DFT results

## SrSc₂S₄ (Pnma)
r²SCAN results
net magnetic moment μ: 0.00 Bohr magnetons per atom

## ordered CdTe₀.₈Se₀.₂ (P3m1)
r2SCANh results
net magnetic moment μ: 0.00 Bohr magnetons per atom

## Sc5ZrN4 (P-3m1)
r²SCAN results
net magnetic moment μ: 0.00 Bohr magnetons per atom

## ordered CdSe₀.₈S₀.₂ (I4̄m2)
r²SCAN results
net magnetic moment μ: 0.00 Bohr magnetons per atom

## Ti₂ReIn (Fm3̄m)
r²SCAN results
net magnetic moment μ: 0.00 Bohr magnetons per atom

## Pt₃SnBi₂ (Cmcm)
r²SCAN results
net magnetic moment μ: 0.00 Bohr magnetons per atom

## tricalcium aluminate (R3̄)
HSE06 results
net magnetic moment μ: 0.00 Bohr magnetons per atom

## barium fluorosilicate (R3̄m)
r²SCAN results
net magnetic moment μ: 0.00 Bohr magnetons per atom